HSE06 on r²SCAN geometries predicts that an O atom (bonded to 1 In, 1 Ga and 1 Zn; 3.39 Å from the defect) at an O vacancy holding one H (charge -1; as H on metal; the missing O was bonded to 3 In; nearest metals In at 1.7 Å, In at 1.8 Å, In at 2.2 Å, Zn at 3.1 Å and In at 3.2 Å) in InGaZnO4 with an amorphous structure (remark: such values missed their lab check; a learned potential made the glass; it may ionize in a larger cell; metals trap two of the electrons, and in HSE06 such forms are almost never as stable as charge +1) has a quadrupole coupling C_Q of ¹⁷O of 4.50 MHz.

r²SCAN gives an O atom (bonded to 4 Zn at 1.91 to 2.03 Å) in indium zinc oxide (amorphous, 1 In per 3 Zn) (defect-free, quenched sample 5) (remark: such values missed their lab check; a learned potential made the glass) a quadrupole coupling C_Q of ¹⁷O of 1.12 MHz and a field-gradient asymmetry η of 0.32.